Simulation summary

transition-state theory on HSE06-D3(BJ)//r2SCAN+rVV10 run on H-terminated Si(001)-(2×1) except at the reaction site, reaction GeCl2(g) → GeCl2* (addition to dangling bonds; the Ge atom bridges the two sites) at the two atoms of one dimer (bare Si and bare Si), slab model with a 2.36 nm² lateral cell (remark: r2SCAN+rVV10 missed its lab check on barriers; a barrierless path may exist; a lower path may exist) finished: log10 of the rate coefficient in s⁻¹ for crossing the barrier out of the adsorbed state at 400 °C = 2.0, log10 of the rate coefficient in s⁻¹ for crossing the barrier out of the adsorbed state at 600 °C = 4.5, log10 of the rate coefficient in s⁻¹ for crossing the barrier out of the adsorbed state at 800 °C = 6.0, log10 of the rate coefficient in s⁻¹ for crossing the barrier out of the adsorbed state at 1000 °C = 7.1